With PBE+D3(BJ), we obtain for a 2D sheet of 3R-molybdenum diselenide [R3m] (3 layers) (remark: doubtful) an ionization energy of 5.00 eV.
Calculations on the (100) surface plane of orthorhombic C1 Ge1 Si4 [Imm2] (7.2 Å film) with GGA-PBEsol yield a density of states within about 0.2 eV of the Fermi level of 0.261 states/eV per atom.